HfMoCN (R3m) was studied in WC, where its density of states within about 0.2 eV of the Fermi level equals 0.390 states/eV per atom and its mean Fermi velocity equals 5.212 10⁵ m/s.
CoSn (Pm-3m, No. 221) was studied in r2SCAN+SOC, where its density of states within about 0.2 eV of the Fermi level equals 0.296 states/eV per atom, its largest spin moment on one atom equals 1.093 μB and its largest orbital moment on one atom, in size equals 0.050 μB.
Within r2SCAN meta-GGA, CuAs2PtO6 (R3, No. 146) is found to have a density of states within about 0.2 eV of the Fermi level of 0.338 states/eV per atom, a spin polarisation near the Fermi level of -99.00 % and a largest spin moment on one atom of 0.602 μB.
Within DFT-LDA, ordered Ge2Se2.5S0.5 (C2/m, No. 12) is found to have a density of states within about 0.2 eV of the Fermi level of 0.327 states/eV per atom.
Within r2SCAN meta-GGA, Fe3Co (Immm, No. 71) ((010) biaxial strain, ε = +3%) is found to have a density of states within about 0.2 eV of the Fermi level of 0.388 states/eV per atom, a mean Fermi velocity of 5.281 10⁵ m/s, a spin polarisation near the Fermi level of -30.78 %, a largest spin moment on one atom of 2.930 μB, an energy relative to the unstrained cell of 20.67 meV/atom and a mean in-plane stress, positive in tension of 8.935 GPa.
Ti2Cu3 (P4/nmm, No. 129) (shear strain of +1.12% between the [100] and [001] directions) was studied in r2SCAN meta-GGA, where its density of states within about 0.2 eV of the Fermi level equals 0.341 states/eV per atom, its spin polarisation near the Fermi level equals -1.50 %, its largest spin moment on one atom equals 0.360 μB, its energy relative to the unstrained cell equals 0.465 meV/atom and its shear stress equals 0.959 GPa.
Within OFR2, ordered Hf0.5Zr0.5B2 (P6/mmm, No. 191) ((10-10) biaxial strain, ε = -1%) is found to have a density of states within about 0.2 eV of the Fermi level of 0.102 states/eV per atom, an energy relative to the unstrained cell of 4.117 meV/atom and a mean in-plane stress, positive in tension of -6.343 GPa.
Within vdW-DF2, Ba4MgAgSn4 (Cm) (+6.75% shear strain between [100] and [010]) is found to have a density of states within about 0.2 eV of the Fermi level of 0.475 states/eV per atom.
double perovskite Ba2CuOsO6 was studied in DFT (PBEsol), where its density of states within about 0.2 eV of the Fermi level equals 0.732 states/eV per atom, its spin polarisation near the Fermi level equals 52.32 % and its largest spin moment on one atom equals 0.761 μB.
Ta2MnIr2NiZn2 (P-4m2, No. 115) was studied in DFT-LDA, where its density of states within about 0.2 eV of the Fermi level equals 0.427 states/eV per atom.
RuCu2 (P-3m1) was studied in WC, where its density of states within about 0.2 eV of the Fermi level equals 0.857 states/eV per atom and its mean Fermi velocity equals 4.283 10⁵ m/s.
Within r2SCAN meta-GGA, ZrRuCo4 (F-43m, No. 216) ((001) biaxial strain, ε = +2%) is found to have a density of states within about 0.2 eV of the Fermi level of 0.970 states/eV per atom, a spin polarisation near the Fermi level of -50.82 % and a largest spin moment on one atom of 1.766 μB.
Mg4PdHg2 (R-3m, No. 166) (with the lattice vectors of Mg4PdZn2) was studied in WC, where its density of states within about 0.2 eV of the Fermi level equals 0.290 states/eV per atom.
Within HSE06 hybrid DFT, InBAsSb (P4/mmm) is found to have a density of states within about 0.2 eV of the Fermi level of 0.368 states/eV per atom and a mean Fermi velocity of 12.17 10⁵ m/s.
Within r2SCAN meta-GGA, Ca2CuAgMnO2S2 (I-4m2, No. 119) is found to have a density of states within about 0.2 eV of the Fermi level of 0.174 states/eV per atom, a spin polarisation near the Fermi level of -38.00 % and a largest spin moment on one atom of 4.130 μB.
Within DFT (PBEsol), Pt5AuP (P4/mmm) is found to have a density of states within about 0.2 eV of the Fermi level of 0.699 states/eV per atom, a shear modulus (Hill average) of 59.83 GPa, a Young's modulus (Hill average) of 166.1 GPa, an elastic constant C11 of 311.2 GPa, an elastic constant C12 of 255.4 GPa and an elastic constant C13 of 188.1 GPa.